Simulation summary

With RPBE on rescaled r2SCAN geometries, we obtain for an additional Br atom in a-Ti42Si8N50 (in one cell, at the highest saddle of the easiest endless path, with nearby atoms Ti 2.33, Si 2.39, Ti 2.49, Ti 2.55, N 2.60, N 2.65, N 2.66 Å away, without zero-point energy) (remark: not checked against measurements; an unconverged hop may be higher; for H in metallic glasses such barriers are mostly above the measured ones; a learned potential made the glass) a per-atom activation energy of the permeation coefficient with Br2 gas as the reference state of 4.10 eV. Calculations on an extra N atom in amorphous Ru37Ta37N26 (in one cell, at the highest saddle of the easiest endless path, with nearby atoms Ru 1.90, Ru 1.90, Ru 2.13, Ta 2.15, Ta 2.46 Å away, without zero-point energy) with r2SCAN (remark: not checked against measurements; exchange with the host's own atoms wasn't searched, and may be easier; for H in metallic glasses such barriers are mostly above the measured ones; a learned potential made the glass) yield a per-atom activation energy of the permeation coefficient with N2 gas as the reference state of 0.85 eV and an activation energy for diffusion of 1.91 eV. With PBEsol on rescaled r2SCAN geometries, we obtain for an additional Ar atom in a-Ta36Si14N50 (no ZPVE, mean of per-cell values) (remark: not checked against measurements; one hop may have a higher saddle; the chain of hops may not join up in DFT; leaves out a cell with no converged saddle; for H in metallic glasses such barriers are mostly above the measured ones; a learned potential made the glass) a permeation activation energy E_perm per argon atom, from the gas phase of 7.24 eV. Calculations on an additional Ar atom in a-Ta2N (in one cell, at the highest saddle of the easiest endless path, with nearby atoms Ta 2.42, Ta 2.44, Ta 2.51, N 2.58, N 2.59, N 2.61, Ta 2.72, Ta 3.01, Ta 3.01 Å away, without zero-point energy) with RPBE on rescaled r2SCAN geometries (remark: not checked against measurements; for H in metallic glasses such barriers are mostly above the measured ones; a learned potential made the glass) yield a permeation activation energy E_perm per argon atom, from the gas phase of 8.89 eV. With RPBE on rescaled r2SCAN geometries, we obtain for an additional C atom in a-WN (in one cell, at the highest saddle of the easiest endless path, with nearby atoms W 1.92, N 1.94, W 1.98, W 2.14 Å away, without zero-point energy) (remark: not checked against measurements; a cell of the glass isn't fully settled; the settled glass's own saddles weren't calculated, which makes the barrier unsure; for H in metallic glasses such barriers are mostly above the measured ones; a learned potential made the glass) a permeation activation energy per atom relative to diamond of 2.92 eV. Calculations on an additional Cl atom in a-TiSi (single cell, highest saddle point on the lowest-barrier percolation path, Ti neighbors at 2.18, 2.24 and 2.35 Å, no ZPE correction) with r2SCAN (remark: not checked against measurements; one hop may have a higher saddle; for H in metallic glasses such barriers are mostly above the measured ones; a learned potential made the glass) yield a per-atom activation energy of the permeation coefficient with Cl2 gas as the reference state of 2.45 eV. Calculations on an additional Cl atom in a-Ta50N32O18 (in one cell, at the highest saddle of the easiest endless path, with nearby atoms Ta 2.32, Ta 2.43, N 2.53, N 2.54, Ta 2.68, Ta 2.78 Å away, without zero-point energy) with PBEsol on rescaled r2SCAN geometries (remark: not checked against measurements; for H in metallic glasses such barriers are mostly above the measured ones; a learned potential made the glass) yield a per-atom activation energy of the permeation coefficient with Cl2 gas as the reference state of 2.50 eV. With r2SCAN, we obtain for an additional He atom in a-Ti35Al15N50 (in one cell, at the highest saddle of the easiest endless path, with nearby atoms N 1.95, N 2.04, Ti 2.18, Ti 2.27, Ti 2.60 Å away, without zero-point energy) (remark: not checked against measurements; for H in metallic glasses such barriers are mostly above the measured ones; a learned potential made the glass) a permeation activation energy E_perm per helium atom, from the gas phase of 2.65 eV.